First-principles data

amorphous InGaZnO4 quenched at 3 K/ps, O atom (bonded to 2 In and 1 Zn at 1.95 to 2.10 Å), quenched, defect-free, sample ID 8 | HSE06 on r2SCAN geometries (remark: such values missed their lab check; a learned potential made the glass; the sign means little, as η is near 1) | ¹⁷O quadrupolar coupling constant C_Q: 3.22 MHz